Simulation summary

* monoclinic CdGa4Sb4Se (Cm): hybrid DFT (HSE06) average volume per atom 29 Å^3/atom